Simulation summary

| crystal | symmetry | system | functional | DOS within ~0.2 eV of E_F [states/eV per atom] |
|---|---|---|---|---|
| HfTa2O6 | P-3m1 | on the lattice of HfZr2O6 | DFT (PBEsol) | 0.417 |